{"formula": "amorphous InGaZnO4 with 6.9 OH per nm²", "case": "band of the rock of CH3 bonded to C (mixed with the rock of CH2 bonded to C and N; the higher in wavenumber of 2 such; one mode per cell) at the reacting site before the step O-SiH2(NEt2)* + H2O → O-SiH2(OH)* + HNEt2 (earlier: SiH2(NEt2)2 binds at O-H and loses NEt2 as HNEt2), 1.2 nm² cell", "xc": "rev-vdW-DF2", "remark": "not checked against measurements; one small patch, and a learned potential made the glass", "IR intensity per cell with the field normal to the surface [km/mol]": 3.0}
{"formula": "gaseous TiHF2", "case": "name: difluorohydridotitanium", "xc": "G0W0@ωB97X-D3(BJ)//ωB97X-D3(BJ)", "remark": "not checked against measurements", "BE of occupied level 1 (levels counted from the highest, degeneracies grouped) [eV]": 9.5, "BE of occupied level 2 (levels counted from the highest, degeneracies grouped) [eV]": 11.3, "BE of occupied level 3 (levels counted from the highest, degeneracies grouped) [eV]": 11.5, "BE of occupied level 4 (levels counted from the highest, degeneracies grouped) [eV]": 15.1, "BE of occupied level 5 (levels counted from the highest, degeneracies grouped) [eV]": 15.4, "BE of occupied level 6 (levels counted from the highest, degeneracies grouped) [eV]": 15.8}
{"formula": "amorphous In-Zn oxide (In:Zn = 1:2)", "case": "Zn atom (bonded to 4 O and 1 H; to 4 O without the defect; 2.09 Å from the defect) at interstitial H (charge -1; as H on metal; nearest metals In at 1.8 Å, Zn at 1.9 Å, Zn at 2.1 Å, In at 2.9 Å and In at 2.9 Å)", "xc": "HSE06 on r2SCAN geometries", "remark": "such values missed their lab check; a learned potential made the glass; usually not the lowest form at this charge", "electric quadrupole interaction constant C_Q(⁶⁷Zn) [MHz]": -14.8}
{"formula": "amorphous In-Ga mixed oxide with a molar In-to-Ga ratio of 3:1", "case": "O atom (bonded to 1 In and 2 Ga; 2.56 Å from the defect) at an O vacancy (charge 0; the missing O was bonded to 2 In and 2 Ga; nearest metals Ga at 1.7 Å, In at 2.3 Å, Ga at 2.4 Å, In at 2.5 Å and Ga at 3.5 Å)", "xc": "HSE06 on r2SCAN geometries", "remark": "such values missed their lab check; a learned potential made the glass; the structure isn't a minimum in HSE06; it may ionize in a larger cell; the sign means little, as η is near 1", "¹⁷O quadrupole coupling constant (C_Q) [MHz]": -5.01}
{"formula": "amorphous Si4O5N2", "case": "reaction Si-O + HCl → Si-Cl + H-O of one molecule with one Si-O bond, at one 1.64 Å bond picked as typical, with the attacked Si bonded to 3 O and 1 N, and the leaving O to 2 Si at an angle of 117° to the bond", "xc": "r2SCAN+rVV10", "remark": "a learned potential made the glass", "ZPE correction to the energy of the reactant complex (relative to the isolated molecule and pristine glass) [eV]": 0.07, "zero-point energy correction to the transition-state energy relative to the free gas and the empty glass [eV]": 0.05, "zero-point energy correction to the reaction energy (relative to the free gas and the empty glass) [eV]": 0.15}
{"formula": "hydroxylated (101) face of α-cristobalite SiO2 with 4.9 OH nm⁻² present as single silanols", "case": "band of the rock of CH3 bonded to N (mixed with the N-C stretch of CH3 bonded to N; antisymmetric deformation of CH3 bonded to N; the highest in wavenumber of 3 such; one mode per cell) at the reacting site after the step O-Hf(C5H5)(NMe2)2* → O-HfH(C5H5)(NMe2)* + MeN=CH2 (earlier: HfCp(NMe2)3 binds at O-H and loses NMe2 as HNMe2), 1.6 nm² cell", "xc": "r2SCAN+rVV10", "remark": "the product may have lower forms", "weight of the assigned motion in the band [%]": 52}
{"formula": "monoclinic ZrO2", "sg": "P21/c", "case": "Sr–C defect pair (SrZr–CO), charge 0, on the O site with 3 Zr at 2.05 to 2.16 Å", "xc": "r2SCAN", "Bader charge of one O atom 2.3 Å from the defect center [e]": -1.25, "Bader charge of one Zr atom 2.5 Å from the defect center [e]": 2.47, "Bader charge of one O atom 2.5 Å from the defect center [e]": -1.29, "q_Bader(O) for one atom 2.6 Å from the defect center (lower of 2 distinct values at this distance) [e]": -1.28, "O QTAIM charge (single atom, 2.6 Å from the defect centre, higher-valued of 2 site types there) [e]": -1.22, "Bader charge of one Zr atom 2.6 Å from the defect center [e]": 2.58}
{"formula": "clean NiSi(010) (Pnma setting, b the shortest axis)", "case": "N atom (bonded to C and W) of intact adsorbed W(NtBu)2(NMe2)2, coverage 0.44 per nm²", "xc": "r2SCAN ΔSCF on r2SCAN+rVV10 geometries", "remark": "its lab check passed, but had no case like this; the thin slab distorts; the surface is metastable, as it has a lower form; partly dissociated, with a bond stretched by over 18%", "N 1s core-level binding energy relative to E_F (calibrated against one experimental peak) [eV]": 397.35}
{"formula": "diamond cubic Si", "sg": "Fd-3m", "case": "Sr on Si's site, charge +1, 1 unpaired electron, Sr relaxed off the site, no free-carrier scattering, 1e20 defects/cm³", "xc": "r2SCAN + T-matrix and Boltzmann transport", "remark": "this method missed its lab check on dopants that give free carriers; leaves out scattering by the defect's spin or reorientation; rough, as its spin state depends on the k-points; rough, as an atom is too loosely held to be harmonic", "LTC at 300 K with the defect modelled solely by its mass difference ΔM [W m-1 K-1]": 92.2, "κ_lat at 300 K with the defect modeled as a pure force-constant perturbation [W m-1 K-1]": 55.3}
{"formula": "arsenic vacancy near the HfO2/GaAs(110) interface", "case": "7.1 Å into the GaAs from interface 1, the upper (110) face of GaAs against HfO2, at a site bonded to 4 Ga", "xc": "HISS", "remark": "one site in one model; the same calculation in HSE06 missed its lab check", "energy of the +3/+1 transition level relative to the valence-band edge of GaAs [eV]": 0.10, "energy of the +1/-1 transition level relative to the valence-band edge of GaAs [eV]": 0.93}
{"formula": "aniline adsorbed on GaN(0001), with three F for every four top Ga atoms", "case": "coverage 0.95 per nm², intact", "xc": "rev-vdW-DF2//r2SCAN+rVV10", "remark": "not checked against measurements; the slab has an unscreened polarization field; a bond of the surface opens", "adsorbate binding energy E_b (more negative = stronger binding) [eV]": -2.78}
{"formula": "Σ7 (321)[-111] symmetric tilt grain boundary in fcc Cu", "case": "pulled along its normal at 0 K with the lateral lattice held, 50-site bicrystal 4.4 Å across at its narrowest with boundaries 12 Å apart, 450 eV cutoff, strain counted from the clean bicrystal's length, tension positive", "xc": "r2SCAN", "remark": "not fully relaxed", "tensile stress at 14.25% strain [GPa]": 10.7, "tensile stress at 15% strain [GPa]": 9.5}
{"formula": "wurtzite ZnO", "case": "Tc on Zn's site, charge +3, spin 1, about C3v symmetry, nucleus: Tc with 5 O at 1.83 to 2.11 Å, part of the defect and with the most spin", "xc": "r2SCAN on HSE06 geometries", "remark": "not checked against measurements", "C_Q(⁹⁹Tc) [MHz]": 41.0}
{"formula": "3C-SiC", "case": "Ta at the C position (TaC), charge +1, Ta relaxed off the site", "xc": "r2SCAN + T-matrix", "remark": "not checked against measurements; the defect's scattering is probably a little low; a charged defect's resonance can depend on the cell's size", "lowest resonant phonon-scattering frequency, sharp or broad, from the scattering phase shifts [THz]": 3.6}
{"formula": "amorphous hydrogenated silicon with 10 at.% hydrogen content (simulated as H12Si108)", "case": "reaction Si-H + HCl → Si-Cl + H2 of one molecule with one Si-H bond, at one 1.49 Å bond picked for a low transition state, with the attacked Si bonded to H at 1.49, Si at 2.34, Si at 2.36 and Si at 2.37 Å, and the leaving H to 1 Si", "xc": "transition-state theory on r2SCAN+rVV10", "remark": "not checked against measurements; a learned potential made the glass; other bonds change too; the highest of 3 saddles; a higher saddle may lie on the way; no tunnelling or back reaction", "log10 of the pre-exponential factor in s⁻¹ at 25 °C, including the zero-point contribution": 13.1, "log10 of the rate constant in s⁻¹ from the pre-reaction complex at 400 °C": 3.7, "log10 of the pre-exponential factor in s⁻¹ at 400 °C, including the zero-point contribution": 12.9, "log10 of the rate constant in s⁻¹ from the pre-reaction complex at 900 °C": 7.7, "log10 of the pre-exponential factor in s⁻¹ at 900 °C, including the zero-point contribution": 12.9}
{"formula": "unfunctionalized NiAl(110)", "case": "ordered monolayer of the carboxylic acid C13H10O2 (R-COOH → RCOO* + ½ H2, R = biphenyl-4-yl), 4.33 molecules per nm², 2 per cell", "xc": "optB88-vdW on rev-vdW-DF2 geometries", "remark": "not checked against measurements; noisy by about 0.05 eV", "work function Φ of the uncoated substrate [eV]": 4.88}